Computed values

Ni2FeB2 (C2/m) by RPA@PBEsol (remark: doubtful: it includes the strain energy of another functional's geometry) -> enthalpy of mixing ΔH_mix from the Immm end members Fe3B2 and Ni3B2 91.53 meV/atom
Ni5FeB4 (C2/m) by r²SCAN (remark: doubtful: it includes the strain energy of another functional's geometry) -> enthalpy of mixing ΔH_mix from the Immm end members Fe3B2 and Ni3B2 56.54 meV/atom